Simulation summary

bare monoclinic-phase ZrO2 (-111) substrate, surface Zr atom (bonded to 6 O and H, and to Si of the adsorbate; 1.3 Å below the adsorbate-free surface's top heavy atom) beside reacted Si2H6 (split into SiH3 (on O) and SiH3 (on Zr)), coverage 0.75 × 10¹⁴ cm⁻² | r2SCAN+rVV10 (remark: other products may be lower) | distance from Zr to its nearest bonded O neighbour 2.07 angstrom | maximum Zr–O bond length 2.19 angstrom | Zr–H bond length 2.19 angstrom | interatomic distance of the Zr-Si bond (substrate to adsorbate) 3.20 angstrom